When monoclinic Zr2TiPdSi4 (space group Pm, No. 6) (+4.5% uniaxial strain along [001], other dimensions held) is calculated with optB86b-vdW, the density of states within about 0.2 eV of the Fermi energy is 0.431 states/eV per atom. When tetragonal KIn2CP (space group P4mm, No. 99) (-0.75% biaxial strain in the (110) plane) is calculated with LDA (remark: doubtful: it relaxed to a cell whose proportions differ from the given one's by over 8%), the density of states within about 0.2 eV of the Fermi energy is 0.246 states/eV per atom, the ΔE vs. the undeformed cell is 0.713 meV atom⁻¹ and the mean in-plane normal stress in the tension-positive convention is -0.653 GPa. We ran GGA-PBEsol on tetragonal NiCuAl (space group I4mm, No. 107) and found that its density of states within about 0.2 eV of the Fermi energy is 0.436 states/eV per atom, its average Fermi velocity is 6.743 10⁵ m/s, its ħω_p (directional average) is 6.907 eV, its in-plane Drude plasma frequency is 6.886 eV, its intraband plasma frequency ωp (E ∥ c) is 6.947 eV and its direction-averaged ρλ is 7.366 10⁻¹⁶ Ω m². We ran GGA-PBE on hexagonal YSbTe4 (space group P-6m2, No. 187) (at 3 GPa) and found that its density of states within about 0.2 eV of the Fermi energy is 0.597 states/eV per atom. When tetragonal Ga3N2As (space group I-4m2, No. 119) (-4.5% biaxial strain in the (100) plane, other dimensions held) is calculated with AM05, the density of states within about 0.2 eV of the Fermi energy is 0.078 states/eV per atom, the ΔE vs. the undeformed cell is 60.07 meV atom⁻¹ and the mean in-plane normal stress in the tension-positive convention is -16.08 GPa. We ran r²SCAN on hexagonal Pt6Ge2Si (space group P-6, No. 174) and found that its density of states within about 0.2 eV of the Fermi energy is 0.193 states/eV per atom. We ran LDA (VWN) on hexagonal TaSe2 (space group P6_3/mmc, No. 194) and found that its density of states within about 0.2 eV of the Fermi energy is 0.789 states/eV per atom. We ran GGA-PBE on R8 Ge and found that its density of states within about 0.2 eV of the Fermi energy is 0.126 states/eV per atom. We ran GGA-PBE on orthorhombic AgCuAl (space group Imm2, No. 44) (+3% uniaxial strain along [001]) and found that its density of states within about 0.2 eV of the Fermi energy is 0.242 states/eV per atom, its average Fermi velocity is 11.00 10⁵ m/s, its ΔE vs. the undeformed cell is 1.604 meV atom⁻¹ and its stress along the uniaxial loading direction (positive for tension) is 1.134 GPa. When orthorhombic Fe2RhCo (space group Cmmm, No. 65) (+1.5% biaxial strain in the (100) plane) is calculated with PW91, the density of states within about 0.2 eV of the Fermi energy is 0.888 states/eV per atom, the degree of spin polarisation around EF is -62.16 % and the maximum site-projected spin moment is 2.944 μB. We ran GGA-PBEsol on Mo2GaC MAX phase and found that its density of states within about 0.2 eV of the Fermi energy is 0.565 states/eV per atom. We ran GGA-PBE on rhombohedral Ga2NP (space group R3m, No. 160) and found that its density of states within about 0.2 eV of the Fermi energy is 0.078 states/eV per atom. We ran GGA-PBEsol on orthorhombic NiFe (space group Fmmm, No. 69) (-2% uniaxial strain along [100]) and found that its density of states within about 0.2 eV of the Fermi energy is 0.870 states/eV per atom, its degree of spin polarisation around EF is -42.27 %, its maximum site-projected spin moment is 2.575 μB, its ΔE vs. the undeformed cell is 3.552 meV atom⁻¹ and its stress along the uniaxial loading direction (positive for tension) is -5.682 GPa. When unstrained Fe0.5Ni0.5 (alloy, Fm-3m) is measured, the ordered moment is 2.54 μB (single crystal, for Fe, 300 K, disordered, neutron scattering). We ran PW91 on hexagonal TaSi2 and found that its density of states within about 0.2 eV of the Fermi energy is 0.365 states/eV per atom. When a freestanding sheet of SrHfTe6 (+2% biaxial strain in its plane) is calculated with GGA-PBE, the density of states within about 0.2 eV of the Fermi energy is 0.418 states/eV per atom. We ran LDA on rock-salt LuN (+1.6% biaxial strain in the (001) plane) and found that its density of states within about 0.2 eV of the Fermi energy is 0.045 states/eV per atom, its ΔE vs. the undeformed cell is 8.611 meV atom⁻¹ and its mean in-plane normal stress in the tension-positive convention is 7.054 GPa. When γ-TiH (space group P4_2/mmc, No. 131) (-1.5% biaxial strain in the (001) plane) is calculated with PW91, the density of states within about 0.2 eV of the Fermi energy is 0.588 states/eV per atom, the average Fermi velocity is 2.469 10⁵ m/s, the ΔE vs. the undeformed cell is 2.534 meV atom⁻¹ and the mean in-plane normal stress in the tension-positive convention is -2.894 GPa. We ran r²SCAN on tetragonal MoCSi (space group I4mm, No. 107) (+2% biaxial strain in the (001) plane) and found that its density of states within about 0.2 eV of the Fermi energy is 0.672 states/eV per atom and its average Fermi velocity is 4.307 10⁵ m/s. When HgAl5 (space group P-6m2) (on the lattice of HgGa5) is calculated with GGA-PBEsol, the density of states within about 0.2 eV of the Fermi energy is 0.432 states/eV per atom. We ran GGA-PBEsol on tetragonal SrZrPd4Ga4 (space group P4mm, No. 99) (-3% biaxial strain in the (001) plane) and found that its density of states within about 0.2 eV of the Fermi energy is 0.572 states/eV per atom. We ran r²SCAN on Mo (space group Im-3m) and found that its density of states within about 0.2 eV of the Fermi energy is 0.560 states/eV per atom, its average Fermi velocity is 8.274 10⁵ m/s, its G_Hill is 122.5 GPa, its Hill-averaged Young's modulus is 319.7 GPa, its stiffness matrix element C11 is 488.1 GPa and its stiffness matrix element C12 is 165.3 GPa. In the lab, Mo (Im-3m) shows a shear modulus of 123 GPa (bcc), a Young's modulus of 324 GPa (bcc, 298 K), a C11 of 455 GPa (single crystal) and a C12 of 176 GPa (single crystal, 293 K, ultrasonic). When tetragonal TiMo2 (space group I4/mmm, No. 139) is calculated with LDA, the density of states within about 0.2 eV of the Fermi energy is 0.749 states/eV per atom and the average Fermi velocity is 5.112 10⁵ m/s. We ran GGA-PBEsol on tetragonal Ba2FeNbO6 (space group P4/mmm, No. 123) (remark: not the ground state) and found that its density of states within about 0.2 eV of the Fermi energy is 0.258 states/eV per atom, its degree of spin polarisation around EF is -41.26 %, its G_Hill is 88.68 GPa, its Hill-averaged Young's modulus is 219.3 GPa, its stiffness matrix element C11 is 309.5 GPa and its stiffness matrix element C12 is 92.16 GPa. When orthorhombic TaWSe4 (space group Cmmm, No. 65) is calculated with GGA-PBEsol, the density of states within about 0.2 eV of the Fermi energy is 0.661 states/eV per atom.